Simulation summary

| crystal | system | functional | remark | result |
|---|---|---|---|---|
| Pca2_1 Hf0.5Zr0.5O2 (101) slab in vacuum (8 cation layers) | 2 H2O adsorbed for every 37 Å² of each face, alternately stacked Hf and Zr planes, polar direction parallel to c | r2SCAN+rVV10 | not checked against measurements; it may have no barrier to the lower form; only metastable | average net cation charge from Bader analysis in cation layer 1, counted from the face with positive bound charge 2.65 e; average net cation charge from Bader analysis in cation layer 2, counted from the face with positive bound charge 2.66 e; average net cation charge from Bader analysis in cation layer 3, counted from the face with positive bound charge 2.67 e; average net cation charge from Bader analysis in cation layer 4, counted from the face with positive bound charge 2.67 e; average net cation charge from Bader analysis in cation layer 5, counted from the face with positive bound charge 2.68 e; average net cation charge from Bader analysis in cation layer 6, counted from the face with positive bound charge 2.67 e |
| isolated slab with 12 metal-atom layers built from bulk Fm-3m ZrO2 in the (110) orientation | unpassivated, symmetry enforced | r2SCAN+rVV10 | not checked against measurements; keeps its phase only while its symmetry is held | average net cation charge from Bader analysis in cation layer 1 from the surface, mean of both surfaces 2.61 e; average net cation charge from Bader analysis in cation layer 2 from the surface, mean of both surfaces 2.69 e; average net cation charge from Bader analysis in cation layer 3 from the surface, mean of both surfaces 2.71 e; average net cation charge from Bader analysis in cation layer 4 from the surface, mean of both surfaces 2.71 e; average net cation charge from Bader analysis in cation layer 5 from the surface, mean of both surfaces 2.71 e; average net cation charge from Bader analysis in cation layer 6 from the surface, mean of both surfaces 2.72 e |
| free-standing HfO2 slab (parent phase: monoclinic P21/c, orientation: (100), cation layers: 6) | after adsorption of 2 NH3 per 27 Å² on each of the two surfaces | r2SCAN+rVV10 | not checked against measurements | average net cation charge from Bader analysis in cation layer 1 from the surface, mean of both surfaces 2.60 e; average net cation charge from Bader analysis in cation layer 2 from the surface, mean of both surfaces 2.65 e; average net cation charge from Bader analysis in cation layer 3 from the surface, mean of both surfaces 2.65 e |